Computed values

Task: estimate the rVV10 result for Sn₃O₄ (tin oxide) (P2₁/c, monoclinic).
Answer: heat of formation -1.59 eV/atom

Task: estimate the PBEsol+D3 result for ordered In₀.₅Ga₀.₂₅Al₀.₂₅N (Imm2, orthorhombic) (under biaxial strain of +1% in the (001) plane).
Answer: harmonic mean of the directional hole effective masses 0.694 m_0